## F atom elimination from Mo(CF3)F5 upon gas-phase electron capture to leave the Mo(CF3)F4⁻ anion
PBE0-D3(BJ)//ωB97X-D3(BJ) results
remark: not checked against measurements
0 K thermochemical limit for the reaction: -0.23 eV